MS2 gives monoclinic N3Nb2Ta3V (Cm, No. 8) (remark: doubtful: it includes the strain energy of another functional's geometry) a mixing energy relative to TaNbN and TaVN in the Cm structure of 9.120 meV atom⁻¹.